Calculated properties

Ir2PdZn6 (P-31m); r²SCAN; perceptual lightness L* 78; a* coordinate in CIELAB color space 0.00; b* coordinate in CIELAB colour space 10; chroma in the CIE L*a*b* colour space 10
Sr2AgSi (P21/m); r²SCAN; ε′(633 nm) -2.7; imaginary part of the relative permittivity at 633 nm 13
La2MgZn4Al3 (P-4m2); r²SCAN; d_NN(Zn–Al) 2.50 Å; d_NN(Mg–Zn) 2.66 Å; d_NN(La–Al) 3.31 Å
KO4H4F (Pbca); r²SCAN; potassium 3p occupation number per atom 6.0; DOS-weighted average of E − E_VBM over occupied K 3p states -10.81 eV; oxygen 2p occupation number per atom 4.5; DOS-weighted average of E − E_VBM over occupied O 2p states -3.45 eV; hydrogen 1s occupation number per atom 0.3; DOS-weighted average of E − E_VBM over occupied H 1s states -6.36 eV
K2LaPaSe4 (P2/m); r2SCAN+rVV10; potassium 3p occupation number per atom 6.0; DOS-weighted average of E − E_F over occupied K 3p states -15.36 eV; lanthanum 5d occupation number per atom 1.8; lanthanum 4f occupation number per atom 0.2; DOS-weighted average of E − E_F over occupied La 4f states -3.14 eV; protactinium 6d occupation number per atom 2.3
KSrBP2O8 (Cc); r2SCAN + SOC; r²SCAN bandgap including SOC 6.11 eV
Ca2Au3Si (Pmm2); r²SCAN; electronic DOS at the Fermi energy 0.35 per eV per atom
LiPu3Cl8 (R-3m); r2SCAN+rVV10; DOS at the Fermi level (SOC included) 0.89 per eV per atom
C6H18N2O6S2Zn (C2/c); r2SCAN+rVV10; EFG tensor eigenvalue V_zz for N 2.62 ×10²¹ V/m²; N-site field-gradient asymmetry parameter 0.21; absolute value of the nuclear quadrupole coupling constant of nitrogen 1.29 MHz; highest ν_NQR(N) 1.04 MHz; EFG tensor eigenvalue V_zz for Zn -2.67 ×10²¹ V/m²; Zn-site field-gradient asymmetry parameter 0.04
La2Au2In (P4/mbm); r²SCAN; interband ε_2 at 3 eV 10; interband ε_2 at 5 eV 5.1
HfZrB4 (Immm); r²SCAN; maximum ρλ over the transport axes 23.7 ×10⁻¹⁶ Ω m²
RhPdPt2 (P4/mmm); r²SCAN; small-sphere absorption in water over the 400–700 nm range 10 μm²/μm³; small-sphere absorption in water over the 700–1350 nm range 2.1 μm²/μm³
Y2Pt9Ge (P4/mmm); r²SCAN; yttrium 4d occupation number per atom 2.2; DOS-weighted average of E − E_F over occupied Y 4d states -3.44 eV; platinum 5d occupation number per atom 9.0; DOS-weighted average of E − E_F over occupied Pt 5d states -3.21 eV; germanium 4s occupation number per atom 1.6; DOS-weighted average of E − E_F over occupied Ge 4s states -8.94 eV
VFeIrPt (Pmmm); r²SCAN; vanadium 3d occupation number per atom 3.8; DOS-weighted average of E − E_F over occupied V 3d states -2.39 eV; iron 3d occupation number per atom 6.5; DOS-weighted average of E − E_F over occupied Fe 3d states -3.39 eV; iridium 5d occupation number per atom 8.1; DOS-weighted average of E − E_F over occupied Ir 5d states -3.32 eV
TlSr2AtO6 (R3); r²SCAN; formation energy from the elements -1.66 eV/atom
Fe2AlSi (P4/mmm); r²SCAN; d ln μ/d ln V of the magnetic moment μ 1.34; hydrostatic bulk modulus 237 GPa